DFT results

scalar-relativistic CCSD(T) predicts that an isolated neutral Ar–Pt atom pair (lowest-energy electronic solution found, vs. two non-interacting atoms) (remark: not checked against measurements) has an interaction potential at an internuclear distance of 0.9 Å of 229.9 eV. scalar-relativistic PBE0 gives an isolated neutral K–Rb atom pair (lowest-energy electronic solution found, vs. two non-interacting atoms) (remark: not checked against measurements) an interaction potential at an internuclear distance of 2 Å of 5.526 eV, an interaction potential at an internuclear distance of 2.2 Å of 2.979 eV, an interaction potential at an internuclear distance of 2.4 Å of 1.632 eV, an interaction potential at an internuclear distance of 2.6 Å of 0.881 eV, an interaction potential at an internuclear distance of 2.8 Å of 0.420 eV and an interaction potential at an internuclear distance of 3 Å of 0.109 eV. scalar-relativistic ωB97M-V gives an isolated neutral Y–Ag atom pair (lowest-energy electronic solution found, vs. two non-interacting atoms) (remark: not checked against measurements) an interaction potential at an internuclear distance of 2.2 Å of 0.217 eV and an interaction potential at an internuclear distance of 2.4 Å of -0.853 eV. scalar-relativistic Hartree-Fock predicts that an isolated pair of neutral He and Xe atoms (lowest electronic state found, relative to the separate atoms) (remark: the same calculation in r2SCAN missed its lab check on noble gases' repulsion below 80 eV) has an interaction potential at an internuclear distance of 0.35 Å of 663.0 eV, an interaction potential at an internuclear distance of 0.4 Å of 481.9 eV, an interaction potential at an internuclear distance of 0.45 Å of 363.0 eV, an interaction potential at an internuclear distance of 0.5 Å of 280.9 eV, an interaction potential at an internuclear distance of 0.6 Å of 174.4 eV and an interaction potential at an internuclear distance of 0.7 Å of 110.1 eV. scalar-relativistic Hartree-Fock predicts that an isolated pair of neutral Rh and Ba atoms (lowest electronic state found, relative to the separate atoms) (remark: not checked against measurements) has an interaction potential at an internuclear distance of 0.8 Å of 693.4 eV, an interaction potential at an internuclear distance of 0.9 Å of 441.8 eV, an interaction potential at an internuclear distance of 1 Å of 277.6 eV, an interaction potential at an internuclear distance of 1.1 Å of 173.3 eV, an interaction potential at an internuclear distance of 1.2 Å of 108.2 eV and an interaction potential at an internuclear distance of 1.3 Å of 67.72 eV. scalar-relativistic ωB97M-V gives an isolated neutral Zn–Kr atom pair (lowest-energy electronic solution found, vs. two non-interacting atoms) (remark: not checked against measurements) an interaction potential at an internuclear distance of 0.25 Å of 10950.0 eV, an interaction potential at an internuclear distance of 0.3 Å of 7146.8 eV, an interaction potential at an internuclear distance of 0.35 Å of 4740.4 eV, an interaction potential at an internuclear distance of 0.4 Å of 3298.2 eV, an interaction potential at an internuclear distance of 0.45 Å of 2371.2 eV and an interaction potential at an internuclear distance of 0.5 Å of 1727.4 eV. scalar-relativistic ωB97M-V gives an isolated neutral Si–Tl atom pair (lowest-energy electronic solution found, vs. two non-interacting atoms) (remark: not checked against measurements) an interaction potential at an internuclear distance of 0.25 Å of 10550.9 eV, an interaction potential at an internuclear distance of 0.3 Å of 6774.0 eV, an interaction potential at an internuclear distance of 0.35 Å of 4572.1 eV, an interaction potential at an internuclear distance of 0.4 Å of 3192.7 eV, an interaction potential at an internuclear distance of 0.45 Å of 2276.2 eV and an interaction potential at an internuclear distance of 0.5 Å of 1654.6 eV. scalar-relativistic PBE0 gives an isolated pair of neutral Sb and Ta atoms (lowest electronic state found, relative to the separate atoms) (remark: not checked against measurements) an interaction potential at an internuclear distance of 0.9 Å of 448.3 eV and an interaction potential at an internuclear distance of 1 Å of 285.3 eV. scalar-relativistic ωB97M-V predicts that an isolated neutral Co–Sn atom pair (lowest-energy electronic solution found, vs. two non-interacting atoms) (remark: not checked against measurements) has an interaction potential at an internuclear distance of 1.3 Å of 40.91 eV, an interaction potential at an internuclear distance of 1.4 Å of 26.30 eV, an interaction potential at an internuclear distance of 1.5 Å of 16.68 eV, an interaction potential at an internuclear distance of 1.6 Å of 10.15 eV, an interaction potential at an internuclear distance of 1.8 Å of 2.924 eV and an interaction potential at an internuclear distance of 2 Å of -0.035 eV. scalar-relativistic LDA predicts that an isolated neutral Na–Sb atom pair (lowest-energy electronic solution found, vs. two non-interacting atoms) (remark: not checked against measurements) has an interaction potential at an internuclear distance of 0.2 Å of 10051.6 eV, an interaction potential at an internuclear distance of 0.25 Å of 6184.5 eV, an interaction potential at an internuclear distance of 0.3 Å of 4092.9 eV, an interaction potential at an internuclear distance of 0.35 Å of 2852.9 eV, an interaction potential at an internuclear distance of 0.4 Å of 2031.7 eV and an interaction potential at an internuclear distance of 0.45 Å of 1463.4 eV. scalar-relativistic PBE0 gives an isolated neutral Li–Bi atom pair (lowest-energy electronic solution found, vs. two non-interacting atoms) (remark: not checked against measurements; lacks spin-orbit coupling, which matters here) an interaction potential at an internuclear distance of 2.2 Å of -0.782 eV and an interaction potential at an internuclear distance of 2.4 Å of -1.262 eV. scalar-relativistic ωB97M-V gives an isolated neutral H–Rb atom pair (lowest-energy electronic solution found, vs. two non-interacting atoms) (remark: not checked against measurements) an interaction potential at an internuclear distance of 0.05 Å of 7143.8 eV, an interaction potential at an internuclear distance of 0.07 Å of 4477.6 eV, an interaction potential at an internuclear distance of 0.1 Å of 2630.4 eV, an interaction potential at an internuclear distance of 0.125 Å of 1835.0 eV, an interaction potential at an internuclear distance of 0.15 Å of 1335.8 eV and an interaction potential at an internuclear distance of 0.2 Å of 769.7 eV. scalar-relativistic MP2 gives an isolated neutral Be–Ni atom pair (lowest-energy electronic solution found, vs. two non-interacting atoms) (remark: not checked against measurements) an interaction potential at an internuclear distance of 0.8 Å of 41.80 eV and an interaction potential at an internuclear distance of 0.9 Å of 23.31 eV. scalar-relativistic PBE0 predicts that an isolated neutral Sn–Os atom pair (lowest-energy electronic solution found, vs. two non-interacting atoms) (remark: not checked against measurements; lacks spin-orbit coupling, which matters here) has an interaction potential at an internuclear distance of 1.1 Å of 188.3 eV, an interaction potential at an internuclear distance of 1.2 Å of 121.7 eV, an interaction potential at an internuclear distance of 1.3 Å of 78.83 eV, an interaction potential at an internuclear distance of 1.4 Å of 51.11 eV, an interaction potential at an internuclear distance of 1.5 Å of 33.20 eV and an interaction potential at an internuclear distance of 1.6 Å of 20.67 eV. scalar-relativistic ωB97M-V predicts that an isolated pair of neutral B and Cr atoms (lowest electronic state found, relative to the separate atoms) (remark: not checked against measurements) has an interaction potential at an internuclear distance of 0.8 Å of 52.52 eV, an interaction potential at an internuclear distance of 0.9 Å of 29.82 eV, an interaction potential at an internuclear distance of 1 Å of 17.10 eV, an interaction potential at an internuclear distance of 1.1 Å of 9.888 eV, an interaction potential at an internuclear distance of 1.2 Å of 5.525 eV and an interaction potential at an internuclear distance of 1.3 Å of 2.836 eV. scalar-relativistic Hartree-Fock predicts that an isolated pair of neutral S and Cs atoms (lowest electronic state found, relative to the separate atoms) (remark: not checked against measurements) has an interaction potential at an internuclear distance of 0.6 Å of 941.0 eV, an interaction potential at an internuclear distance of 0.7 Å of 572.2 eV, an interaction potential at an internuclear distance of 0.8 Å of 369.2 eV, an interaction potential at an internuclear distance of 0.9 Å of 251.1 eV, an interaction potential at an internuclear distance of 1 Å of 174.6 eV and an interaction potential at an internuclear distance of 1.1 Å of 121.9 eV. scalar-relativistic ωB97M-V gives an isolated neutral Cl–Fe atom pair (lowest-energy electronic solution found, vs. two non-interacting atoms) (remark: not checked against measurements) an interaction potential at an internuclear distance of 0.5 Å of 863.1 eV, an interaction potential at an internuclear distance of 0.6 Å of 500.4 eV, an interaction potential at an internuclear distance of 0.7 Å of 284.4 eV, an interaction potential at an internuclear distance of 0.8 Å of 161.3 eV, an interaction potential at an internuclear distance of 0.9 Å of 96.37 eV and an interaction potential at an internuclear distance of 1 Å of 61.08 eV. scalar-relativistic Hartree-Fock predicts that an isolated pair of neutral Fe and Xe atoms (lowest electronic state found, relative to the separate atoms) (remark: not checked against measurements) has an interaction potential at an internuclear distance of 2.2 Å of 3.713 eV, an interaction potential at an internuclear distance of 2.4 Å of 2.325 eV, an interaction potential at an internuclear distance of 2.6 Å of 1.520 eV, an interaction potential at an internuclear distance of 2.8 Å of 1.020 eV, an interaction potential at an internuclear distance of 3 Å of 0.693 eV and an interaction potential at an internuclear distance of 3.25 Å of 0.427 eV. scalar-relativistic LDA predicts that an isolated neutral Te–Hf atom pair (lowest-energy electronic solution found, vs. two non-interacting atoms) (remark: not checked against measurements; lacks spin-orbit coupling, which matters here) has an interaction potential at an internuclear distance of 1.1 Å of 185.1 eV, an interaction potential at an internuclear distance of 1.2 Å of 121.5 eV, an interaction potential at an internuclear distance of 1.3 Å of 79.73 eV, an interaction potential at an internuclear distance of 1.4 Å of 52.55 eV, an interaction potential at an internuclear distance of 1.5 Å of 34.69 eV and an interaction potential at an internuclear distance of 1.6 Å of 21.98 eV. scalar-relativistic PBE0 gives an isolated neutral V–Y atom pair (lowest-energy electronic solution found, vs. two non-interacting atoms) (remark: not checked against measurements) an interaction potential at an internuclear distance of 0.25 Å of 9362.8 eV, an interaction potential at an internuclear distance of 0.3 Å of 6195.7 eV, an interaction potential at an internuclear distance of 0.35 Å of 4208.4 eV, an interaction potential at an internuclear distance of 0.4 Å of 2891.5 eV, an interaction potential at an internuclear distance of 0.45 Å of 2064.2 eV and an interaction potential at an internuclear distance of 0.5 Å of 1519.4 eV. scalar-relativistic CCSD(T) gives an isolated neutral Ga–Os atom pair (lowest-energy electronic solution found, vs. two non-interacting atoms) (remark: not checked against measurements; lacks spin-orbit coupling, which matters here) an interaction potential at an internuclear distance of 2.2 Å of -2.086 eV. scalar-relativistic MP2 predicts that an isolated neutral Cr–Kr atom pair (lowest-energy electronic solution found, vs. two non-interacting atoms) (remark: not checked against measurements) has an interaction potential at an internuclear distance of 3 Å of 0.096 eV. scalar-relativistic r²SCAN predicts that an isolated pair of neutral Ca and Ni atoms (lowest electronic state found, relative to the separate atoms) (remark: not checked against measurements) has an interaction potential at an internuclear distance of 1.1 Å of 36.56 eV, an interaction potential at an internuclear distance of 1.2 Å of 21.11 eV, an interaction potential at an internuclear distance of 1.3 Å of 11.54 eV, an interaction potential at an internuclear distance of 1.4 Å of 5.768 eV, an interaction potential at an internuclear distance of 1.5 Å of 2.374 eV and an interaction potential at an internuclear distance of 1.6 Å of 0.420 eV. scalar-relativistic PBE0 gives an isolated pair of neutral As and Zr atoms (lowest electronic state found, relative to the separate atoms) (remark: not checked against measurements) an interaction potential at an internuclear distance of 0.3 Å of 8389.9 eV, an interaction potential at an internuclear distance of 0.35 Å of 5664.2 eV, an interaction potential at an internuclear distance of 0.4 Å of 3915.5 eV, an interaction potential at an internuclear distance of 0.45 Å of 2809.0 eV, an interaction potential at an internuclear distance of 0.5 Å of 2084.8 eV and an interaction potential at an internuclear distance of 0.6 Å of 1115.6 eV. scalar-relativistic Hartree-Fock predicts that an isolated neutral B–Fe atom pair (lowest-energy electronic solution found, vs. two non-interacting atoms) (remark: not checked against measurements) has an interaction potential at an internuclear distance of 0.8 Å of 53.93 eV, an interaction potential at an internuclear distance of 0.9 Å of 32.76 eV, an interaction potential at an internuclear distance of 1 Å of 20.08 eV, an interaction potential at an internuclear distance of 1.1 Å of 12.80 eV, an interaction potential at an internuclear distance of 1.2 Å of 8.374 eV and an interaction potential at an internuclear distance of 1.3 Å of 5.483 eV. scalar-relativistic ωB97M-V gives a single gas-phase pair of neutral P atoms (lowest-energy electronic solution found, vs. two non-interacting atoms) (remark: not checked against measurements) an interaction potential at an internuclear distance of 0.9 Å of 91.28 eV, an interaction potential at an internuclear distance of 1 Å of 61.06 eV, an interaction potential at an internuclear distance of 1.1 Å of 39.22 eV, an interaction potential at an internuclear distance of 1.2 Å of 23.26 eV, an interaction potential at an internuclear distance of 1.3 Å of 12.08 eV and an interaction potential at an internuclear distance of 1.4 Å of 4.640 eV. scalar-relativistic r²SCAN gives an isolated neutral Ne–Y atom pair (lowest-energy electronic solution found, vs. two non-interacting atoms) (remark: not checked against measurements) an interaction potential at an internuclear distance of 1.1 Å of 45.68 eV, an interaction potential at an internuclear distance of 1.2 Å of 30.94 eV, an interaction potential at an internuclear distance of 1.3 Å of 20.81 eV, an interaction potential at an internuclear distance of 1.4 Å of 13.85 eV, an interaction potential at an internuclear distance of 1.5 Å of 9.137 eV and an interaction potential at an internuclear distance of 1.6 Å of 5.996 eV. scalar-relativistic r²SCAN gives an isolated neutral Ga–Re atom pair (lowest-energy electronic solution found, vs. two non-interacting atoms) (remark: not checked against measurements; lacks spin-orbit coupling, which matters here) an interaction potential at an internuclear distance of 1.6 Å of 10.24 eV, an interaction potential at an internuclear distance of 1.8 Å of 2.567 eV, an interaction potential at an internuclear distance of 2 Å of -0.501 eV and an interaction potential at an internuclear distance of 2.2 Å of -1.449 eV. scalar-relativistic r²SCAN predicts that an isolated neutral Na–Cd atom pair (lowest-energy electronic solution found, vs. two non-interacting atoms) (remark: not checked against measurements) has an interaction potential at an internuclear distance of 0.5 Å of 1034.0 eV, an interaction potential at an internuclear distance of 0.6 Å of 586.5 eV, an interaction potential at an internuclear distance of 0.7 Å of 353.7 eV, an interaction potential at an internuclear distance of 0.8 Å of 224.5 eV, an interaction potential at an internuclear distance of 0.9 Å of 147.0 eV and an interaction potential at an internuclear distance of 1 Å of 95.93 eV. scalar-relativistic PBE0 gives an isolated pair of neutral Ne and Hf atoms (lowest electronic state found, relative to the separate atoms) (remark: not checked against measurements; lacks spin-orbit coupling, which matters here) an interaction potential at an internuclear distance of 0.8 Å of 190.9 eV, an interaction potential at an internuclear distance of 0.9 Å of 118.1 eV, an interaction potential at an internuclear distance of 1 Å of 75.56 eV, an interaction potential at an internuclear distance of 1.1 Å of 48.99 eV, an interaction potential at an internuclear distance of 1.2 Å of 31.76 eV and an interaction potential at an internuclear distance of 1.3 Å of 20.52 eV. scalar-relativistic PBE0 predicts that an isolated pair of neutral N and Sr atoms (lowest electronic state found, relative to the separate atoms) (remark: not checked against measurements) has an interaction potential at an internuclear distance of 1 Å of 41.68 eV, an interaction potential at an internuclear distance of 1.1 Å of 24.40 eV, an interaction potential at an internuclear distance of 1.2 Å of 14.19 eV, an interaction potential at an internuclear distance of 1.3 Å of 8.099 eV, an interaction potential at an internuclear distance of 1.4 Å of 4.365 eV and an interaction potential at an internuclear distance of 1.5 Å of 1.981 eV. scalar-relativistic CCSD(T) predicts that an isolated neutral Ne–Ta atom pair (lowest-energy electronic solution found, vs. two non-interacting atoms) (remark: not checked against measurements; lacks spin-orbit coupling, which matters here) has an interaction potential at an internuclear distance of 2.4 Å of 0.378 eV, an interaction potential at an internuclear distance of 2.6 Å of 0.237 eV, an interaction potential at an internuclear distance of 2.8 Å of 0.145 eV and an interaction potential at an internuclear distance of 3 Å of 0.084 eV.